1. AlNi (space group Pm-3m), randomly distributed substitutional In on Al sites, 6.1 per 100 lattice sites, or 12% of the Al sites: GGA-PBEsol typical In–In nearest-neighbor distance 3.67 angstrom, typical nearest-neighbor distance from In to Al 2.89 angstrom, typical nearest-neighbor distance from In to Ni 2.56 angstrom, typical Al–Al nearest-neighbor distance 2.85 angstrom, typical nearest-neighbor distance from Al to Ni 2.44 angstrom, typical Ni–Ni nearest-neighbor distance 2.79 angstrom